{"compound": "TaHf2N2", "space_group": "P4/nmm", "method": "DFT-r2SCAN", "D_calc [g/cc]": 14.39, "energy relative to competing phases [meV/atom]": 17, "E_coh [eV atom⁻¹]": 7.57, "density of states at the Fermi level [per eV per atom]": 0.32}